Computed values

formula & symmetry & case & functional & remark & result \\
\hline
o-HfO$_2$ & Pca2$_1$, #29 & $\mathrm{Ta_{Hf}}$–$\mathrm{Y_{Hf}}$ pair & PBE0 & some electrons of Ta_Hf–Y_Hf(-6) may be the host's own; Ta_Hf–Y_Hf(-6) may not be converged; some electrons of Ta_Hf(-5) may be the host's own; Ta_Hf(-5) may not be converged & binding energy (positive if they attract) (Ta_Hf(-5) + Y_Hf(-1) → Ta_Hf–Y_Hf(-6)) -0.37 eV \\
baddeleyite (ZrO$_2$) & - & $\mathrm{Sr_{Zr}}$–$\mathrm{Y_{Zr}}$ pair & PBE0 & - & binding energy (positive if they attract) (Sr_Zr(-2) + Y_Zr(-1) → Sr_Zr–Y_Zr(-3)) -0.29 eV \\
alpha-quartz SiO$_2$ & P3$_2$21, #154 & $\mathrm{As_{Si}}$–$\mathrm{N_{O}}$ pair & HSE & the host may rearrange around As_Si–N_O(-2) & binding energy (positive if they attract) (Fermi level at the conduction band's bottom) -0.44 eV \\